Calculated properties

Formula & Symmetry & Case & Functional & Remark & Result \\
\hline
fluorine incorporated in place of oxygen in an amorphous oxide of In, Ga and Zn in the atomic ratio 2:1:1 & - & on a threefold-coordinated O site with Ga (1.86, 1.90 Å) and In (2.05 Å) neighbors in the pristine host & HSE06 & a learned potential made the glass; not checked against measurements; one site in one model; one of its charges may have a lower form; includes a lasting rearrangement of the glass & (+/−) charge transition level below the CBM -0.30 eV \\
H interstitial in an amorphous Sn-Zn mixed oxide (Sn:Zn = 1:2 by moles of metal) & - & S6 (154-atom structural model) & DD-PBE0 & a learned potential made the glass; not checked against measurements & thermodynamic transition level (+1/-1) below E_C (most favorable site per charge state, only hydride configurations at q = -1) -0.36 eV; trap depth below E_C of the (+1/-1) level, with the energetically preferred site taken for each charge -0.16 eV \\
F_O defect in amorphous InGaZnO4 & - & on a threefold-coordinated O site with Ga (1.89, 1.89 Å) and In (2.20 Å) neighbors in the pristine host & r²SCAN & a learned potential made the glass; not checked against measurements; one site in one model; one of its charges may have a lower form; includes a lasting rearrangement of the glass & (+/−) charge transition level below the CBM -0.97 eV \\
Cl on O's site in amorphous In-Ga-Zn oxide (In:Ga:Zn = 1:1:2) & - & at an O site originally bonded to Zn at 1.93 Å, Zn at 2.01 Å, In at 2.08 Å, Zn at 2.11 Å & HSE06 (relaxed in HSE06) & a learned potential made the glass; not checked against measurements; one site in one model; one of its charges may have a lower form; the ion has left its site, so it's more like an interstitial near a neutral vacancy; includes a lasting rearrangement of the glass & (+/−) charge transition level below the CBM -0.36 eV \\
interstitial hydrogen in amorphous indium–gallium–tin–zinc oxide, In:Ga:Sn:Zn = 2:1:1:2 & - & mean across samples & HISS & a learned potential made the glass; not checked against measurements; some of its traps are shallow in r2SCAN, and may ionise in a larger cell & trap depth below E_C of the (+1/-1) level, with the energetically preferred site taken for each charge -0.37 eV \\
N dopant at the O site of amorphous Ga-Zn-O with cation ratio Ga:Zn = 1:2 & - & site-averaged & HSE06 (relaxed in HSE06) & a learned potential made the glass; not checked against measurements, and a related check on crystals missed; the RPA puts such levels lower in energy & (+/−) charge transition level below the CBM 1.27 eV \\
disilicon dinitride oxide & Cmc21 & Hf substitutional on Si & DD-RSH-CAM & spin-orbit coupling matters here, and is left out; less sure for a partly filled d or f shell; a charge may not be stable; the carriers may be the host's own; the host's gap may be too wide & (2−/3−) charge transition level below the CBM 0.25 eV \\
trigonal lithium metaniobate & - & Cu substitutional on Li & DD-RSH-CAM & less sure for a partly filled d or f shell; a charge may not be stable; this method missed its lab check & (0/−) charge transition level below the CBM 0.57 eV \\